DFT results

r²SCAN run on TaN in P6̄m2, B at a vacancy trap on the Ta sublattice, B next to 2 N finished: closest B-N contact = 1.49 Å, distance from B to the nearest ideal Ta lattice site (vacant) = 1.30 Å
r²SCAN run on TiN in Fm-3m, interstitial B, another low site, B next to 4 N, 1.84 Å from the nearest ideal N site finished: closest B-N contact = 1.61 Å